Simulation summary

a shorted capacitor of polar (Pca21) Hf0.5Zr0.5O2 (111) between Pt(111) electrodes, 6 cation planes thick, ordered alloy, fcc Pt strained to fit the film, abrupt single-domain model, polarization counted from cubic fluorite, polarized from bottom to top, with one O vacancy in the outermost layer at the top interface, one per 45 Å², neutral cell, planes counted from the interface that the polarization points away from
functional: r2SCAN+rVV10
remark: not checked against measurements; an electrode reconstructed
defect-induced band shift relative to the Fermi level in cation plane 2: -0.07 eV
defect-induced band shift relative to the Fermi level in cation plane 3: -0.09 eV
defect-induced band shift relative to the Fermi level in cation plane 4: -0.11 eV
defect-induced band shift relative to the Fermi level in cation plane 5: -0.13 eV